Compound	Space group	System	Method	Remark	Result
Y$_5$Ge$_3$C	P6$_3$/mcm	-	DFT-r2SCAN	-	magnetic moment per atom 0.00 μ_B/atom
KTaW$_3$O$_{12}$	R-3	-	DFT-HSE06	-	calculated bandgap 4.56 eV
Mn$_4$NiSb$_4$	P6$_3$/mmc	-	DFT-r2SCAN	-	magnetic moment per atom 1.65 μ_B/atom
Zr$_2$NbGe$_2$	Cmmm	-	DFT-r2SCAN	-	average energy of a set of vacancies 1.95 eV
SnTeO$_4$F$_2$	P2/c	(010)-oriented surface	band alignment in G0W0 (on r2SCAN's bands)	-	G0W0 ionization potential 11.20 eV; G0W0 electron affinity of the most stable surface 7.14 eV
Hf$_6$Cd$_4$Tl$_2$N$_3$	P3m1	(0001)-oriented surface	DFT-r2SCAN	-	surface formation energy 0.38 J m⁻²
Ta5C4H	I4/m	-	DFT-r2SCAN	-	calculated bandgap 0.00 eV
Ni$_2$Cu$_3$Zn$_4$Sn	R3m	-	DFT-HSE06	-	calculated bandgap 0.00 eV
CaCN$_2$	R-3m	-	DFT-r2SCAN	-	bulk modulus 75 GPa
AcRhGe3	Pm-3n	-	DFT-r2SCAN	-	heat of formation -0.60 eV per atom
Cs3Li2CuTe3	Cmme	(001) surface	r2SCAN+rVV10	-	ionization potential (semilocal DFT) 1.69 eV; semilocal electron affinity χ = E$_{vac}$ − E$_C$ 0.22 eV
TmAgSe$_2$	P2$_1$2$_1$2$_1$	-	a search for surface states (r2SCAN)	may differ on a face or cut of like energy; 4f levels left out	calculated band gap narrowing due to unoccupied surface states 0.00 eV; calculated extension of filled surface states into the gap from the valence band edge 0.00 eV; calculated total extent of surface states into the band gap 0.00 eV
spinel Cd$_2$SiO$_4$	-	-	DFT-r2SCAN	-	heat of formation -1.95 eV per atom
InO(NO$_3$)	P2$_1$/c	-	rev-vdW-DF2	-	mean atomic volume 13.3 A^3/atom
TcIn$_{15}$Al$_{16}$Sb$_{31}$Te	Cm	-	r2SCAN+rVV10	-	site magnetic moment (max.) 3.14 μ_B; saturation magnetization 0.03 T
ZrNb$_2$S$_6$	P6$_3$/mcm	-	r2SCAN+rVV10	-	density 4.22 g cm⁻³; formation energy with respect to competing phases 105 meV/atom; E$_{coh}$ 5.53 eV per atom; D(E$_F$) 0.32 per eV per atom
Nd10SiO4(AsO4)9	I-4	-	DFT-HSE06	4f levels left out	calculated bandgap 0.00 eV
Y$_7$TiGeW$_7$O$_{32}$	P1	-	r2SCAN+U	-	heat of formation -2.85 eV per atom
La10Si8O3	P6/mmm	-	DFT-r2SCAN	-	heat of formation -1.49 eV per atom
AlI	Cmcm	spin polarisation off	r2SCAN+U+rVV10	-	heat of formation 0.00 eV per atom
Nb$_{10}$O$_{23}$	C2/m	-	DFT-r2SCAN	-	magnetic moment per atom 0.03 μ_B/atom
Ti$_2$W$_3$O$_{13}$	C222$_1$	-	r2SCAN+U	-	mean atomic volume 13.0 A^3/atom
CrTi$_2$N$_3$	Immm	H$_{i}$	DFT-r2SCAN	-	interstitial hydrogen binding energy -2.45 eV; relaxation volume of one H interstitial 4.5 Å3; net cell magnetic moment change ΔM for one added H atom 0.40 μ_B
CsGdOs4Si4	P4/mmm	-	DFT-r2SCAN	-	area-weighted mean surface energy from the Wulff construction 0.76 J m⁻²; Wulff area fraction of the main facet family 68 %; equilibrium crystal shape (ECS) flatness 4.63; degree of elongation of the equilibrium particle shape 1; sphericity (Wulff construction) 0.65; nanoparticle formation energy (size 5 nm) -0.213 eV per atom